With DFT-LDA, we obtain for a sheet of AsI3 (space group P-31m) (2 layers) a theoretical minimum direct energy gap of 2.074 eV.

Calculations on a (0001)-oriented surface of hexagonal GeO$_2$ (13.4 Å thick film) with DFT (PBE) yield a theoretical minimum direct energy gap of 3.434 eV. In experiments on bulk GeO2 (hexagonal, quartz type, P3121), the band gap is 6.6 eV.

Calculations on a (11$\bar{2}$0)-oriented surface of wurtzite SnC (H-terminated 5.3 Å slab) with HSE06@PBE yield a theoretical minimum direct energy gap of 4.077 eV.

With GLLB-SC, we obtain for matlockite-type BaFCl (space group P4/nmm) a theoretical minimum direct energy gap of 9.587 eV.